## TiOBr (space group Pmmn)
HSE06+D3 results
calculated band gap: 2.14 eV
observed: band gap = 1.65 eV

## AuCs3Te2 (space group R-3c, #167)
r2SCAN meta-GGA results
calculated band gap: 2.29 eV

## TeSeO4 (space group P42/m)
HSE06 hybrid DFT results
calculated band gap: 4.87 eV

## calcite-type BInO3
an optimally tuned hybrid with spin-orbit coupling results
calculated band gap: 5.91 eV
observed: band gap = 5.3 eV (calcite type, powder)

## B3Ca3LaO9 (space group Ama2, #40)
HSE06 hybrid DFT results
calculated band gap: 6.05 eV

## In5Y3 (space group Cmcm, #63)
r2SCAN meta-GGA results
calculated band gap: 0.00 eV

## CaLa3N3O (space group I-43m, #217)
GW (G₀W₀@r2SCAN) results
calculated band gap: 1.32 eV

## MgPtSn (space group P42/mmc, #131)
r2SCAN meta-GGA results
calculated band gap: 0.00 eV